Simulation summary

Task: estimate the transition-state theory on HSE06-D3(BJ)//r²SCAN+rVV10 result for the reaction H(g) + NH2* → NH* + H2(g) (abstraction by a radical) at a surface C atom on 2×1-reconstructed diamond(001) surface, otherwise fully H-terminated (C-H at a neighbouring site, 1.01 nm² periodic surface cell) (remark: r2SCAN+rVV10 missed its lab check on barriers).
Answer: log10 of the rate of crossing the barrier in s⁻¹ (from the gas at 1 Torr, per free site, 700 °C) 4.0, log10 of the rate of crossing the barrier in s⁻¹ (from the gas at 1 Torr, per free site, 900 °C) 4.3 and log10 of the rate of crossing the barrier in s⁻¹ (from the gas at 1 Torr, per free site, 1100 °C) 4.4

Task: estimate the r2SCAN result for a Zn atom (bonded to 4 O; 2.50 Å from the defect) at an O vacancy (charge +2; the missing O was bonded to 1 In and 3 Zn; nearest metals Zn at 2.2 Å, In at 2.3 Å, Zn at 2.3 Å, Zn at 2.5 Å and Zn at 3.3 Å) in non-crystalline In-Zn oxide of metal composition In:Zn = 1:5 (remark: such values missed their lab check; a learned potential made the glass; the sign means little, as η is near 1).
Answer: quadrupole coupling C_Q of ⁶⁷Zn 16.0 MHz and field-gradient asymmetry η 0.97

Q: What does HSE06 ΔSCF on r²SCAN+rVV10 geometries give for an O atom (bonded to H, and to Si of the surface; donating an H bond to O) of intact adsorbed OH on a-SiO₂ (4.1 OH/nm²) (surface coverage 0.69 nm⁻²) (remark: not checked against measurements; one small patch, and a learned potential made the glass; the surface is metastable, as it has a lower form; a bond of the surface opens)?
A: The core-level O 1s binding-energy shift (relative to O bonded to 2 H in gaseous H2O) is -2.09 eV.

Q: What does LDA give for wurtzite GaN with Ca on 4.17% of the cation sites and Sn on 4.17% of the cation sites (stress-free, one quasi-random Ga44Ca2Sn2N48 cell) (remark: not checked against measurements)?
A: The electromechanical coupling kt² is 2.2 %.

Task: estimate the ωB97X-D3(BJ) result for gaseous YCl3(PMe3)⁺ (doublet, cation of: trichloro(trimethylphosphine)yttrium).
Answer: Y-Cl distance (center to ligand) 2.426 Å, Y-P distance 3.232 Å, smallest Cl-Y-Cl angle 108 degrees, largest Cl-Y-Cl angle 109 degrees, smallest Cl-Y-P angle 69 degrees and largest Cl-Y-P angle 70 degrees

Task: estimate the RPBE result for B grain-boundary diffusion in the (112̄4)[11̄00] symmetric tilt GB of HCP Ru (remark: the same calculation in r2SCAN missed its lab check).
Answer: activation energy including any defect formation (along [1-100]) 2.36 eV, activation energy including any defect formation (along [22-4-3]) 1.91 eV, activation energy in the easiest direction minus the bulk's 0.24 eV and activation energy in the easiest direction minus the bulk's, plus the segregation energy -1.87 eV

Q: What does HSE06 ΔSCF on r²SCAN geometries give for the Ga_Si–Cᵢ center in 4H-SiC (4H polytype, charge -1, on the Si site with 4 C at 1.88 to 1.89 Å and the C site with 4 Si at 1.88 to 1.90 Å, atom: C with 1 C at 1.35 Å, 2 Si at 1.78 to 1.87 Å and 1 Ga at 2.14 Å, part of the defect) (remark: such values missed their lab check)?
A: The core-level C 1s binding-energy shift (relative to the mean over C's sites in the perfect crystal) is -0.54 eV.

Q: What does HISS give for V_O defect in the interface region of HfSiO₄ on Si(001) (0.4 Å into the amorphous HfSiO4 from interface 1, the upper (001) face of Si against HfSiO4, total charge +2, reaction: H in the O vacancy + H on a nearby anion → the vacancy + H2) (remark: one path at one site in one model; not checked against measurements)?
A: The reverse barrier is 0.70 eV.

Task: estimate the harmonic transition-state theory on rev-vdW-DF2 result for the reaction SiH3CH3* → CH3* + SiH3* on Si-terminated C54-TiSi2(111) precovered with 10.3 CH3 per nm² (1.36 nm² surface supercell) (remark: this method missed its lab check on clean surfaces' barriers; the layer has a lower arrangement that the search missed; the surface itself rearranges; counts from the reactant's rearranged layer; may include a further rebuilding of the surface; the barrier may be too low, as DFT didn't follow the whole path).
Answer: log10 of the reaction probability per collision from the gas (300 °C, if the layer doesn't block it) -26.2

Task: estimate the r²SCAN+rVV10 result for the band of the antisymmetric N-H stretch of NH2 bonded to Hf and Si (one mode per cell) at the reacting site after the step N-Hf(NH2)(NMe2)2* + NH3 → N-Hf(NH2)2(NMe2)* + HNMe2 (earlier: Hf(NMe2)4 binds at N-H and loses NMe2 as HNMe2, then NH3 replaces the grafted group's NMe2 with NH2, releasing HNMe2) on β-Si₃N₄(0001) with 6.0 NH₂/nm² and 6.0 NH/nm² (1.5 nm² supercell) (remark: the product may have lower forms).
Answer: mean length of the stretching bonds 1.015 Å and Cartesian force constant between the bond's two atoms (along the bond) 40.5 eV/Å²

Task: estimate the r²SCAN + harmonic transition-state theory result for an O-vacancy defect near the SiO₂/Si₀.₂₅Ge₀.₇₅(001) interface, Si₀.₂₅Ge₀.₇₅ strain-free (0.1 Å into the Si0.25Ge0.75 from interface 1, total charge 0, reaction: Si-Si + H2 → Si-H + H-Si) (remark: one path at one site in one model; may include a change elsewhere in the stack; only H's modes are counted; no tunnelling; not checked against measurements).
Answer: kinetic isotope effect on the reverse rate, hydrogen over deuterium (at 125 °C) 2.3 and kinetic isotope effect on the reverse rate, hydrogen over deuterium (at 400 °C) 1.8

Task: estimate the HSE06 result for the Bi_Si–Fᵢ center in Si (ground-state configuration in each charge state) (remark: the pair may not be bound).
Answer: lowest principal value of the elastic dipole (positive if it expands the crystal) (charge +2, Fermi level at the valence band top) 13.8 eV, middle principal value of the elastic dipole (positive if it expands the crystal) (charge +2, Fermi level at the valence band top) 13.8 eV and highest principal value of the elastic dipole (positive if it expands the crystal) (charge +2, Fermi level at the valence band top) 25.8 eV